First-principles data

With DFT (PBE), we obtain for Cu-site Mg (MgCu) in stannite-type Cu2MnS4Sn (x_Mg = 12.5%) an average DOS within approximately ±0.4 eV of the Fermi level of 0.183 states/eV per atom, a spin polarization P close to the Fermi level of -23.70 %, a net spin magnetisation per cell of 19.03 Bohr magnetons and a highest spin moment of any atom of 4.065 Bohr magnetons.

Calculations on a 2D sheet of GeSb2Te4 in R3m (1 ML) with rVV10 yield an energy of cleavage of 0.47 J/m^2.

With r2SCAN+SOC, we obtain for Hg-site Au (AuHg) in HgMgS2 in P-4m2 (1 in every 8 substituted) (remark: doubtful: it includes the strain energy of another functional's geometry) a substitutional energy of 1.66 eV.

Calculations on Si-site Sb (SbSi) (site 5 of 6) in C5GeSi6 in Cm (x_Sb = 8.33%) with DFT (PBEsol) yield a unit-cell parameter a of 17.21 Å, a b of 3.180 Å, a unit-cell parameter c of 5.350 Å, a mean dopant–neighbour distance over the 4 closest atoms of 2.187 Å and an atomic volume change ΔΩ/Ω_0 of 4.135 %.